Computed values

We ran DFT-PBEsol on Si6O (P-31c) (on the lattice of Ge6O) and found that its mean distance to the nearest neighbour is 2.412 Å and its mean distance from the Si site to its first shell of neighbours is 2.412 Å.
When a sheet of TlGaTe2 is calculated with DFT-PBEsol, the lowest optical phonon at the zone centre (negative if imaginary) is 32.58 cm⁻¹.
We ran DFT-PBE on VWN2 (#25) (uniaxial [001] strain of -2.4%) and found that its density of states within about 0.2 eV of the Fermi level is 0.480 states/eV per atom, its mean Fermi velocity is 3.956 10⁵ m/s, its energy relative to the unstrained cell is 10.47 meV/atom and its uniaxial stress, positive in tension is -14.60 GPa.
When Mo2Pt3Pd (#25) (+2% (001) biaxial strain, out-of-plane dimension fixed) is calculated with DFT-PBEsol, the density of states within about 0.2 eV of the Fermi level is 0.648 states/eV per atom, the energy relative to the unstrained cell is 23.63 meV/atom and the mean in-plane stress, positive in tension is 12.52 GPa.
We ran DFT-PBE on CuCr4VS8 (F-43m) (remark: not the ground state) and found that its largest spin moment on one atom is 2.835 μB.
Measurements on PtFe3 (Pm-3m) find an ordered moment of 2.7 μB (Cu3Au type, for Fe, 4.2 K, atomically ordered). We ran DFT-PBEsol on L12 PtFe3 (Pm-3m) and found that its elastic constant C12 is 173.6 GPa, its elastic constant C44 is 106.2 GPa, its largest spin moment on one atom is 2.604 μB, its Poisson's ratio (Hill average) is 0.356, its longitudinal speed of sound in a polycrystal is 4.725 km/s and its transverse speed of sound in a polycrystal is 2.232 km/s.
In experiments on unstrained CuCl (P63mc), a = 3.91, c = 6.42 Å (high-temperature form, above 412 C). In experiments on unstrained CuCl (nantokite, F-43m), the density is 4.14 g/cm³ (measured specific gravity). When wurtzite CuCl (P63mc) (+1.5% biaxial strain in the (0001) plane) is calculated with DFT-PBEsol, the lattice constant a is 3.775 Å, the lattice constant c is 6.092 Å, the density is 4.373 g/cm³, the mean distance to the nearest neighbour is 2.297 Å, the shortest distance from Cl to its first shell of neighbours is 2.297 Å and the longest distance from Cl to its first shell of neighbours is 2.305 Å.
We ran DFT-PBEsol on PbSe2O5 (#14) (uniaxial [010] strain of -0.5%) (remark: doubtful) and found that its mean electron mass is 1.95 m_e.